{"compound": "amorphous form of InGaZnO4", "system": "Ga atom (bonded to 4 O; 3.97 Å from the defect) at an O vacancy (charge +2; the missing O was bonded to 3 In and 1 Ga; nearest metals Ga at 2.1 Å, In at 2.3 Å, In at 2.4 Å, In at 2.5 Å and Zn at 3.1 Å)", "method": "r²SCAN", "remark": "not checked against measurements; a learned potential made the glass; includes a lasting rearrangement of the glass; without the cell's charged background, about 0.2 eV higher per unit of positive charge; with the core hole its sign may differ", "initial-state Ga 1s core-level shift (CLS) from the mean Ga binding energy in the defect-free film [eV]": -0.18, "Ga 1s binding energy shift without final-state effects, relative to the same atom in the absence of the defect [eV]": 0.29}
{"compound": "amorphous In-Ga-Zn oxide (In:Ga:Zn = 2:1:1)", "system": "O atom (bonded to 2 In and 1 Zn; 3.39 Å from the defect) at an O vacancy (charge 0; the missing O was bonded to 4 In; nearest metals In at 1.7 Å, In at 1.9 Å, In at 2.4 Å, In at 2.7 Å and In at 3.6 Å)", "method": "HSE06 on r²SCAN geometries", "remark": "such values missed their lab check; a learned potential made the glass", "NQCC C_Q for ¹⁷O [MHz]": -3.37}
{"compound": "Si(110), with one H on each top Si atom", "system": "etch step (*Si)(*SiH)2SiH + H(g) → (*SiH)2SiH2 + *Si• (H• breaking the Si-Si back bond), 1.25 nm² cell", "method": "rev-vdW-DF2//r²SCAN+rVV10", "remark": "not checked against measurements", "product energy minus the sum of the isolated reactant energies [eV]": -1.03}
{"compound": "clean NiSi(010) (Pnma setting, b the shortest axis)", "system": "Cl atom (bonded to Si of the surface) of reacted WOCl4 (split into Cl3OW (on Ni and Si) and Cl (on Si)), surface coverage 0.89 nm⁻²", "method": "PBEsol ΔSCF on r²SCAN+rVV10 geometries", "remark": "not checked against measurements; the thin slab distorts; the surface is metastable, as it has a lower form; other products may be lower", "BE(Cl 2p3/2) + Φ(adsorbate-free surface) − BE(Cl 2p3/2, Cl bonded to W in WOCl4 gas) [eV]": -2.81}
{"compound": "bare amorphous HfO2", "system": "surface Hf atom (bonded to 5 O; 1.9 Å below the surface's top heavy atom; one of 3 alike)", "method": "r²SCAN ΔSCF on r²SCAN+rVV10 geometries", "remark": "its lab check passed, but had no case like this; one small patch, and a learned potential made the glass; less sure for a transition metal in a compound", "Hf 4f7/2 CLS relative to the substrate component [eV]": 0.17, "initial-state component of the Hf 4f7/2 binding energy shift with respect to the substrate line [eV]": -0.02, "screening component of the substrate-referenced hafnium 4f7/2 binding-energy shift [eV]": 0.19}
{"compound": "a-In–Ga–Zn–O with cation ratio In:Ga:Zn = 2:2:1", "system": "H atom (of a hydroxyl; nearest O at 0.971 and 2.17 Å; its O has Zn at 1.99 Å (which has 4 O), In at 2.16 Å (6 O), In at 2.51 Å (6 O)) at interstitial H (charge +1; as a hydroxyl; nearest metals Zn at 2.3 Å, In at 2.5 Å, Zn at 2.6 Å, In at 2.6 Å and In at 2.8 Å)", "method": "r²SCAN", "remark": "such values missed their lab check, which had only other elements; a learned potential made the glass", "quadrupolar coupling C_Q(²H) [MHz]": 0.278, "ηQ": 0.06}
{"compound": "amorphous In-Ga-Zn oxide (In:Ga:Zn = 1:3:2)", "system": "Zn atom (neighbours O at 1.95, 1.97, 1.99 and 2.16 Å; H at 1.75 Å; nearest metal Ga at 2.85 Å; 1.75 Å from the defect) at interstitial H (charge 0; as H on metal; nearest metals Zn at 1.7 Å, Ga at 2.8 Å, Ga at 2.8 Å, Zn at 3.0 Å and Zn at 3.1 Å)", "method": "r²SCAN", "remark": "a learned potential made the glass; the structure isn't a minimum in HSE06; the isotropic part lacks core polarization; this form is never the stable one in HSE06", "a_iso(⁶⁷Zn) [MHz]": -48.5, "smallest-magnitude ⁶⁷Zn A-tensor principal component [MHz]": -32.1, "zinc-67 principal hyperfine parameter A of intermediate magnitude [MHz]": -44.9, "largest-magnitude ⁶⁷Zn A-tensor principal component [MHz]": -68.4}
{"compound": "gas-phase reaction Mo(NEt2)4 → MoH(NEt2)3 + EtN=CHMe", "method": "transition-state theory on PBE0-D3(BJ)", "remark": "not checked against measurements; the saddle lies below the separated products; a ground state's spin is unsure; the products need a change of spin", "log10 of the first-order rate coefficient at the high-pressure limit, in s⁻¹, at 200 °C": 0.2, "log10 of the first-order rate coefficient at the high-pressure limit, in s⁻¹, at 300 °C": 2.6, "log10 of the first-order rate coefficient at the high-pressure limit, in s⁻¹, at 400 °C": 4.2}
{"compound": "amorphous In2O3", "system": "In atom (bonded to 6 O; to 5 O without the defect; 2.61 Å from the defect) at interstitial H (charge +1; as a hydroxyl; nearest metals In at 2.6 Å, In at 2.8 Å, In at 2.9 Å, In at 3.2 Å and In at 3.3 Å)", "method": "r²SCAN", "remark": "such values missed their lab check, which had only other elements; a learned potential made the glass; the sign means little, as η is near 1", "QCC C_Q for In-115 [MHz]": 224, "ηQ": 0.92}
{"compound": "BN", "space_group": "F-43m", "system": "Cl on N's site", "method": "r²SCAN with HSE06 band edges", "remark": "a charge may not be stable; the host's gap may be too narrow", "(0/−) acceptor level above the valence band [eV]": 5.62, "(0/−) acceptor level below the conduction band [eV]": 0.17, "(−/2−) double acceptor level above the valence band [eV]": 5.78, "(−/2−) double acceptor level below the conduction band [eV]": 0.01}
{"compound": "(111) face of platinum with one tin atom incorporated substitutionally in its first atomic layer", "method": "rev-vdW-DF2", "h_Sn above the clean-surface top atomic plane [Å]": 0.27, "off-center displacement of Sn [Å]": 0.27, "d_min(Sn–Pt) [Å]": 2.82, "Bader net atomic charge Q(Sn) [e]": 0.93, "maximum relaxation distance of any host atom [Å]": 0.04}
{"compound": "an extra W atom in amorphous W2N", "system": "relaxed from the largest voids, mean over sites", "method": "PBEsol on r²SCAN geometries", "remark": "not checked against measurements; a learned potential made the glass; the glass settled further at some sites", "solution energy referenced to bulk W [eV]": 0.27}
{"compound": "AlH(CH3)2* + IrF6* → AlH(CH3)2F* + IrF5* step on the (110) surface of IrAl with mixed Al/Ir termination", "method": "harmonic transition-state theory on r²SCAN+rVV10//rev-vdW-DF2", "remark": "the same calculation in rev-vdW-DF2 missed its lab check on barriers; a bond is so stretched that an adsorbate may be little more than its pieces; the surface itself rearranges; the barrier may be far too high, as the path may not begin at the reactant's lowest pose; the saddle is mainly another motion than the bond's breaking; further bonds break past the saddle", "log10(kf/s⁻¹) at 200 °C, per site at unit coverages": 4.4, "log10(kf/s⁻¹) at 300 °C, per site at unit coverages": 5.8, "log10(kf/s⁻¹) at 400 °C, per site at unit coverages": 6.8}
{"compound": "a-In–Ga–Zn–O with cation ratio In:Ga:Zn = 3:1:2", "system": "Zn atom (bonded to 4 O; 3.18 Å from the defect) at interstitial H (charge -1; as H on metal; nearest metals Zn at 1.7 Å, In at 1.9 Å, Ga at 2.4 Å, Zn at 3.2 Å and In at 3.3 Å)", "method": "r²SCAN", "remark": "not checked against measurements; a learned potential made the glass; usually not the lowest form at this charge; without the cell's charged background, about 0.2 eV higher per unit of positive charge; with the core hole its sign may differ", "initial-state Zn 1s core-level shift (CLS) from the mean Zn binding energy in the defect-free film [eV]": -0.18, "Zn 1s binding energy shift without final-state effects, relative to the same atom in the absence of the defect [eV]": -0.07}
{"compound": "η-MgZn2", "space_group": "P63/mmc", "system": "r2SCAN structure", "method": "HSE06 + Boltzmann transport with a constant relaxation time", "remark": "the same calculation in r2SCAN missed its lab check on Hall coefficients for a constant mean free path; a component's sign depends on the scattering that is assumed", "low-field Hall coefficient R0 for H ∥ a at T = 295 K [×10⁻¹⁰ m³/C]": 8.67, "RH (ordinary, B → 0, B ∥ c, T = 295 K, negative if electron-like) [×10⁻¹⁰ m³/C]": 3.41, "295 K ordinary Hall coeff. (low field, avg. over directions, − for electrons, + for holes) [×10⁻¹⁰ m³/C]": 6.92}
{"compound": "an isolated pair of neutral Si and Ta atoms", "system": "lowest electronic state found, spin-unrestricted", "method": "scalar-relativistic r²SCAN", "net unpaired electron count at an internuclear distance of 2.2 Å": 3}
{"compound": "V_O with 2 added F near the a-HfO2/a-InGaZn4O7 interface", "system": "a-InGaZn4O7 side of interface 1, d = 0.6 Å", "method": "HSE", "remark": "one site in one model", "integrated spin density in charge state 0 [μ_B]": 0.00}
{"compound": "an O vacancy holding one H in amorphous In-Ga-Zn oxide (In:Ga:Zn = 3:2:1)", "system": "mean over 4 sites with 2 In + 2 Ga around the site", "method": "HSE", "remark": "a learned potential made the glass; not checked against measurements", "reaction energy per H for filling the vacancy from H2 gas (negative = favorable), charge state 0 when empty and +1 when filled, Fermi level at the CBM [eV]": -0.21}
{"compound": "RhSi", "space_group": "Pnma", "system": "silicon-on-rhodium antisite", "method": "r²SCAN", "relaxation volume in a 192-site supercell [Å^3]": 2.0, "d_min(defect–Si) [Å]": 2.51, "off-centre displacement of the Si defect atom from its site [Å]": 0.20, "Bader charge on the Si point-defect atom [e]": 0.22}
{"compound": "Mg2TiIr5B2", "space_group": "P4/mbm", "system": "r2SCAN-relaxed structure", "method": "r²SCAN", "average Fermi velocity [×10⁵ m/s]": 6.52}
{"compound": "Ne–Hg pair (neutral atoms, isolated)", "system": "lowest electronic state located, positive if the negative end points away from Hg", "method": "scalar-relativistic r²SCAN", "dipole moment μ at an interatomic distance of 0.25 Å [D]": -1.62, "dipole moment μ at an interatomic distance of 0.3 Å [D]": -2.81, "dipole moment μ at an interatomic distance of 0.35 Å [D]": -2.94, "dipole moment μ at an interatomic distance of 0.4 Å [D]": 0.76, "dipole moment μ at an interatomic distance of 0.45 Å [D]": 1.16, "dipole moment μ at an interatomic distance of 0.5 Å [D]": 2.02}
{"compound": "O-terminated TiN(111) (1 ML of O on the sites of the next N layer, with H on one third of the O atoms)", "system": "C atom (in C8H27MoN4; bonded to 3 H and N; one of 8 alike) of reacted Mo(NMe2)4 (turned into C8H27MoN4 (with H3 from the slab, on O)), surface coverage 1.08 nm⁻²", "method": "r²SCAN ΔSCF on r²SCAN+rVV10 geometries", "remark": "not checked against measurements; an idealized termination; other products may be lower; the hole is probably overscreened in this small cell", "core-level C 1s binding-energy shift (relative to C bonded to 3 H and N in gaseous Mo(NMe2)4, after adding the adsorbate-free surface's work function) [eV]": -0.75, "final-state (screening) part of the C 1s shift (relative to C bonded to 3 H and N in gaseous Mo(NMe2)4, after adding the adsorbate-free surface's work function) [eV]": -1.55}
{"compound": "SiCl3N(CH3)2* → SiCl2N(CH3)2* + Cl* on the Si-terminated NiSi2(111) surface", "method": "r²SCAN+rVV10//rev-vdW-DF2", "remark": "not checked against measurements", "ΔE_rxn (species adsorbed separately) [eV]": -0.94}
{"compound": "the gas-phase ion-pair formation e⁻ + CuCl(PH3) → Cu(PH3)⁺ + Cl⁻ + e⁻", "method": "PBE0-D3(BJ)//ωB97X-D3(BJ)", "remark": "not checked against measurements", "thermochemical threshold at 0 K [eV]": 7.26}
{"compound": "solution-phase reaction H2O2 + SiH3(GeH3) → H2O + SiH2(OH)(GeH3) (solvent: water)", "system": "1 M undissociated species in pure water, implicit solvent only", "method": "PBE0-D3(BJ)/SMD//B3LYP-D4", "remark": "checked against only a few measurements", "free energy of reaction ΔGr (T = 25 °C) [kJ/mol]": -400.9}
{"compound": "single Ir atom adsorbed on Ta(110) at a biaxial strain of −1.5%", "method": "r²SCAN+rVV10", "remark": "not checked against measurements", "ΔE_hop, easy direction [eV]": 0.760}
{"compound": "the aqueous cleavage of the Si-H bond of SiH(SiH3)2-H (a cluster model of silicon) by water (helped by F⁻)", "system": "3 further explicit waters, etchant at 1 mol/L, associative path", "method": "PBE0-D3(BJ)/SMD//B3LYP-D4", "remark": "this method missed its lab check; the change with temperature is unreliable", "per-bond log10 TST rate (rate in s⁻¹) for 1 M etchant at T = 80 °C": -4.0}
{"compound": "WN", "space_group": "Pm-3m", "system": "substitutional zinc on the tungsten site", "method": "r²SCAN", "remark": "not checked against measurements", "dissolution energy of Zn with elemental bulk Zn and W as reference states [eV]": 2.70}
{"compound": "a shorted capacitor of polar (Pca21) Hf0.5Zr0.5O2 (001) between W(110) electrodes", "system": "8 cation planes thick, ordered alloy, bcc W strained to fit the film, abrupt single-domain model, polarization counted from cubic fluorite, with 1/2 F added for each outermost cation at its top interface, at the top electrode", "method": "LDA on r²SCAN+rVV10 geometries", "remark": "the same calculation in r2SCAN+rVV10 missed its lab check; includes any change in the interface's bonding", "ΔΦB for electrons (P away from electrode − P toward electrode) [eV]": -0.45}
{"compound": "a-In–Ga–Zn–O with cation ratio In:Ga:Zn = 5:1:3", "system": "O atom (bonded to 3 In and 1 Zn; 2.98 Å from the defect) at an O vacancy holding two H (charge 0; as two H on metals; the missing O was bonded to 3 In and 1 Zn; nearest metals In at 2.0 Å, In at 2.5 Å, Zn at 2.5 Å, In at 2.7 Å and In at 2.8 Å)", "method": "r²SCAN", "remark": "not checked against measurements; a learned potential made the glass; includes a lasting rearrangement of the glass; with the core hole its sign may differ", "initial-state O 1s core-level shift (CLS) from the mean O binding energy in the defect-free film [eV]": -0.02, "O 1s binding energy shift without final-state effects, relative to the same atom in the absence of the defect [eV]": 0.10}
{"compound": "dissociation of adsorbed CHNH into CNH* and H* on Si-terminated C54 TiSi2(111)", "method": "RPBE//rev-vdW-DF2", "transition-state energy relative to the adsorbed reactant [eV]": 1.63}
{"compound": "graphene-supported Sb_3 cluster", "system": "no chemical reaction with the support", "method": "GGA-PBEsol", "remark": "the same calculation in r2SCAN+rVV10 missed its lab check", "energy of the heaped or upright form less the flat-lying form [eV]": 0.05}